DFT results

DFT-r2SCAN predicts that an O atom (bonded to 3 Ga; 2.92 Å from the defect) at interstitial H (charge -1; as a hydroxyl; nearest metals Ga at 2.5 Å, Ga at 2.5 Å, Ga at 2.5 Å, Zn at 2.6 Å and Ga at 3.2 Å) in amorphous Ga-Zn oxide (Ga:Zn = 5:1) (remark: not checked against measurements; a learned potential made the glass; metals trap two of the electrons; without the cell's charged background, about 0.2 eV higher per unit of positive charge; with the core hole its sign may differ) has an initial-state chemical shift of the O 1s binding energy from its mean in the defect-free film of -0.26 eV and a defect-induced initial-state shift in the O 1s binding energy of the same atom of 0.22 eV.

HISS predicts that substitutional C on the Si site near the SiO2/4H-SiC(11-20) interface (0.6 Å into the amorphous SiO2 from interface 2, at a site bonded to 1 C + 3 O) (remark: one site in one model; involves a charge that breaks a bond of the interface's own; the same calculation in HSE06 missed its lab check) has an ε(0/-1) − E_VBM, 4H-SiC of 2.78 eV.

DFT-HSE06 gives O-deficient, Ho-doped monoclinic ZrO2 (P21/c), 18.8% of cation sites holding Ho and 4.69% of O sites empty for charge neutrality (stress-free, one quasi-random Zr26Ho6O61 cell) (remark: not checked against measurements) a short lattice constant of the pseudocubic cell of 5.217 angstrom, an intermediate pseudocubic lattice parameter of 5.229 angstrom and a largest of the three pseudocubic cell lengths of 5.356 angstrom.

DD-PBE0 on HSE06 geometries gives a Mn–Li defect pair (Mn_{Ga}–Li_{i}) in GaN (charge 0, spin 5/2, about Cs symmetry, nucleus: N with 1 Li at 1.94 Å, 3 Ga at 1.94 to 1.95 Å and 1 Mn at 2.15 Å, 2.15 Å from the atom with the most spin) an isotropic part of the nitrogen-14 hyperfine tensor of 2.72 MHz, a ¹⁴N anisotropic hyperfine constant b (A∥ = a + 2b) of 0.41 MHz, a ¹⁴N nuclear quadrupole coupling constant of -1.32 MHz and a Voronoi spin population of the atom of 0.063 electrons.

DFT-r2SCAN gives Si at the Cu(111)/B1-TaN(111) CSL interface (Ta termination) (most stable site, one solute atom per 0.72 nm², matched at 13:9 surface cells, rotated by 13.9°, TaN strained by -2.3% and -2.3%) (remark: an idealized interface, with no sites tried inside the TaN; the partner has distorted) a nearest Cu neighbor distance of the Si solute of 2.29 angstrom, a nearest Ta neighbor distance of the Si solute of 2.47 angstrom, a Q_Bader(Si solute) of 0.09 e and a site volume of the Si solute from Voronoi tessellation of 10.8 Å^3.

HSE06 on r²SCAN geometries predicts that a metal with a share of the trapped electrons at an O vacancy holding one H (charge -1; with two electrons trapped on metals) in amorphous In-Ga-Zn-O (In:Ga:Zn = 5:1:6) (remark: such values missed their lab check, which had only other elements; a learned potential made the glass; most sites may ionize in a larger cell; some sites aren't minima in HSE06; some sites include a lasting rearrangement of the glass; most sites are probably less stable than at charge +1) has an absolute value of C_Q(¹¹⁵In), averaged over the 11 sites with 4-fold oxygen coordination of 251 MHz.

optB86b-vdW on r²SCAN geometries predicts that interstitial Be (Be_{i}) diffusion in TiSi2 (space group Fddd, orthorhombic) (axes a < b < c) (remark: not checked against measurements) has a migration energy along [110] of 1.36 eV, a migration barrier in all three dimensions of 1.56 eV and a dissolution energy of Be at the rate-limiting saddle point (reference: bulk beryllium) of 2.25 eV.

r²SCAN+rVV10 predicts that the Pd(001)/BaTiO3(001)/SrRuO3(001) capacitor, listed top to bottom, with SrO-ended SrRuO3 and tetragonal P4mm BaTiO3, in short circuit (17 cation planes thick, ending in TiO2, cubic perovskite SrRuO3 and fcc Pd strained to fit the film, abrupt single-domain model, polarized away from the top interface, reached by spontaneous reversal from the opposite polarity) (remark: not checked against measurements; sensitive to spin; a band edge is near the Fermi level in r2SCAN+rVV10, so carriers may spill into the film) has an electric flux density D at mid-thickness of the film of 30.5 μC cm⁻².

LAK on r²SCAN geometries predicts that a Zn atom (neighbours O at 1.92, 1.94 and 2.07 Å; H at 1.62 Å; nearest metal Zn at 2.73 Å; 1.62 Å from the defect) at an O vacancy holding one H (charge -1; as H on metal; the missing O was bonded to 1 In, 1 Ga and 2 Zn; nearest metals In at 2.0 Å, Zn at 2.0 Å, Zn at 2.1 Å, Ga at 2.2 Å and Zn at 3.4 Å) in amorphous In-Ga-Zn-O (In:Ga:Zn = 1:1:2) (remark: such values missed their lab check; a learned potential made the glass; metals trap two of the electrons, and in HSE06 such forms are almost never as stable as charge +1) has a ⁶⁷Zn quadrupole coupling constant (C_Q) of 18.8 MHz and an EFG tensor asymmetry of 0.15.

RPBE//rev-vdW-DF2 gives adsorbed CH3C(O)CHCCCH on Rh(100) (remark: the same calculation in rev-vdW-DF2 missed its lab check) a formation energy relative to CH4(g), H2O(g) and H2(g) of 8.00 eV.

BEEF-vdW + harmonic transition-state theory on rescaled rev-vdW-DF2 geometries and vibrations gives N penetration into stepped Ru(10-15) (the most weakly bound atom of an adsorbed layer of 4.9 N atoms/nm² (5 per cell), with the others left on the surface, from its most stable site on the surface to that up to 2.15 Å deep) (remark: not checked against measurements; a lower route may have been missed) a base-10 logarithm of the rate constant in s⁻¹ at 200 °C of -4.3, a base-10 logarithm of the rate constant in s⁻¹ at 300 °C of -1.3 and a base-10 logarithm of the rate constant in s⁻¹ at 400 °C of 0.8.

DFT-HSE06 predicts that Au on Si's site with added H near the interface of SiO2 on Si0.75Ge0.25(001) strained to Si (3.6 Å into the Si0.75Ge0.25 from interface 1) (remark: one site in one model; not checked against measurements) has a binding energy of H relative to an interstitial H 8.3 Å into the Si0.75Ge0.25, E_F at the VBM of Si0.75Ge0.25 (positive = bound) of 0.82 eV, an E_b (positive = bound) vs. H_i at 8.3 Å depth in Si0.75Ge0.25, E_F = (E_V + E_C)/2 of Si0.75Ge0.25 of 1.15 eV and a binding energy of H (positive for bound) referenced to the H interstitial 8.3 Å deep in Si0.75Ge0.25, E_F at the conduction-band minimum of Si0.75Ge0.25 of 0.74 eV.